First-principles data

At the r2SCAN meta-GGA level, IrRhFe6 in P4/mmm shows a field gradient Vzz (Rh) of 0.14 ×10²¹ V/m² and a field gradient's asymmetry (Rh) of 0.00.

According to r2SCAN meta-GGA, Mg2ScLa8 in C2/m has a formation energy of 0.00 eV/atom.

According to r2SCAN meta-GGA, Pt2MnLa in R-3m has a field gradient Vzz (La) of -8.63 ×10²¹ V/m², a field gradient's asymmetry (La) of 0.04, a quadrupole coupling size (La) of 43.0 MHz, a highest NQR line (La) of 9.21 MHz, a field gradient Vzz (Mn) of 6.82 ×10²¹ V/m² and a field gradient's asymmetry (Mn) of 0.09.

According to r2SCAN meta-GGA, Pt2TiScCa in I-4m2 has a plasma frequency of 2.94 eV, a rms Fermi velocity of 2.78 ×10⁵ m/s, a resistivity times mean free path of 17.2 ×10⁻¹⁶ Ω m², a lowest plasma frequency of 2.91 eV, a highest plasma frequency of 2.95 eV and a resistivity times mean free path along best axis of 16.8 ×10⁻¹⁶ Ω m².

According to r2SCAN meta-GGA, ZnPdIrMg in Pmmm has a states at the Fermi level of 0.25 per eV per atom.

According to r2SCAN meta-GGA, Pd12MoMg3 in P4/mmm has an absorption of a small sphere in water (400 to 700 nm) of 13 μm²/μm³ and an absorption of a small sphere in water (700 to 1350 nm) of 3.6 μm²/μm³.

At the r2SCAN meta-GGA level, Ta3O6N in Cm shows a shear modulus of 82.9 GPa, a Young's modulus of 220 GPa, a Poisson ratio of 0.33, a density of 7.89 g/cm³, a hydrostatic bulk modulus of 214 GPa and a universal anisotropy index of 1.2.

At the r²SCAN+U+rVV10 level, Co2RbCsCl6 in C2/c shows a quadrupole coupling size (Rb) of 6.24 MHz, a highest NQR line (Rb) of 3.22 MHz, a field gradient Vzz (Co) of 1.74 ×10²¹ V/m², a field gradient's asymmetry (Co) of 0.50, a quadrupole coupling size (Co) of 17.7 MHz and a highest NQR line (Co) of 3.69 MHz.

According to r²SCAN+rVV10, C14H15ClO2 in P21 has a mean Bader basin volume (C) of 9.0 Å³, a mean Bader basin volume (H) of 6.2 Å³, a mean Bader basin volume (O) of 17.1 Å³ and a mean Bader basin volume (Cl) of 29.5 Å³.

According to r²SCAN+U, FeLa2CaO6 in P-1 has an electrons per atom (filled shells, La 5d) of 1.2, a band centre from the valence band top (filled shells, La 5d) of -2.70 eV, an electrons per atom (filled shells, La 4f) of 0.2, a band centre from the valence band top (filled shells, La 4f) of -1.89 eV, an electrons per atom (filled shells, Fe 3d) of 5.8 and a band centre from the valence band top (filled shells, Fe 3d) of -3.87 eV.

At the r2SCAN meta-GGA level, CaGaIO6 in P-31c shows an energy above hull of 0.0 meV/atom, a cohesive energy of 4.19 eV/atom, a density of 4.87 g/cm³ and a formation energy with spin-orbit coupling of -1.597 eV/atom.

According to r²SCAN+rVV10, Bi2InCa3N in Immm has a shear modulus of 24.3 GPa, a Young's modulus of 63.0 GPa, a Poisson ratio of 0.30, a density of 6.22 g/cm³, a hydrostatic bulk modulus of 51.6 GPa and a universal anisotropy index of 2.3.

According to r2SCAN meta-GGA, anatase-type zirconium(IV) oxide has a field gradient Vzz (Zr) of 2.34 ×10²¹ V/m², a field gradient's asymmetry (Zr) of 0.00, a quadrupole coupling size (Zr) of 9.96 MHz, a highest NQR line (Zr) of 2.99 MHz, a field gradient Vzz (O) of 0.40 ×10²¹ V/m² and a field gradient's asymmetry (O) of 0.82.

At the r2SCAN meta-GGA level, FeCu2Al4 in R-3m shows a nearest neighbours (Cu–Al) of 2.45 Å and a nearest neighbours (Fe–Al) of 2.51 Å.

At the r2SCAN meta-GGA level, SnV4Ta3 in P4/mmm shows an elastic constant (C11) of 270 GPa, an elastic constant (C12) of 110 GPa, an elastic constant (C13) of 129 GPa, an elastic constant (C33) of 252 GPa, an elastic constant (C44) of 88.1 GPa and an elastic constant (C66) of 62.5 GPa.

According to r²SCAN+rVV10, Au2PoS in Cm has a mean Bader charge (Au) of -0.05 e, a mean Bader charge (Po) of 0.52 e and a mean Bader charge (S) of -0.42 e.